Butylsilane adsorbed on amorphous SiO2 with 4.1 OH per nm² (1.45 nm² cell, gas at 10 Pa) was studied in transition-state theory on ωB97M-V//r2SCAN+rVV10 (remark: not checked against measurements; one patch of a glass that a learned potential made; the slab has a lower form), where its log10 of the equilibrium fractional coverage by the intact molecule, ignoring reactions (250 °C) equals -6.6.